## AlSi3 (Imma)
r²SCAN results
magnetic moment: 0.00 μB per atom

## Ta2VBi (I4/mcm)
r2SCAN+rVV10 results
magnetic moment: 0.00 μB per atom

## SrCoMnN2 (Pmmn)
r²SCAN results
remark: the magnetic order is undecided
magnetic moment: 0.45 μB per atom

## RuSbTe4 (P2/m)
r2SCAN+rVV10 results
magnetic moment: 0.00 μB per atom

## TaC2O6 (P-4)
r2SCAN+rVV10 results
magnetic moment: 0.00 μB per atom

## Sr3AuPO2 (P3m1)
r²SCAN results
magnetic moment: 0.00 μB per atom

## Sc2Au4ZnAl (P4/mmm)
r²SCAN results
magnetic moment: 0.00 μB per atom

## Al2Ti3O5 (Pmma)
r2SCAN+U results
magnetic moment: 0.00 μB per atom

## YMo2N5 (P4/mmm)
r²SCAN results
magnetic moment: 0.00 μB per atom

## Ba2RuO6 (Cm)
r²SCAN results
remark: the magnetic order is undecided
magnetic moment: 0.15 μB per atom

## LiAg2VO4 (Pc)
r²SCAN results
magnetic moment: 0.00 μB per atom

## Al(C2N3)(CN2) (Cmcm)
r2SCAN+rVV10 results
magnetic moment: 0.00 μB per atom

## FePtSi2 (P2_1/c)
r²SCAN results
magnetic moment: 0.00 μB per atom

## MgVCrCuZnSn (C2/m)
r²SCAN results
magnetic moment: 0.00 μB per atom

## Sc3O4 (C2/c)
r²SCAN results
magnetic moment: 0.00 μB per atom

## Ni16O15(OH)2 (P-3m1)
r2SCAN+U+rVV10 results
magnetic moment: 0.00 μB per atom